{"formula": "Sc4Sn2S7N", "sg": "Fmm2", "case": "close pair", "xc": "GGA-PBEsol", "d_min(N–N) [angstrom]": 3.423}
{"formula": "ScAg3As2O7N", "sg": "P1", "case": "middle pair", "xc": "HSE", "d_min(N–N) [angstrom]": 2.960}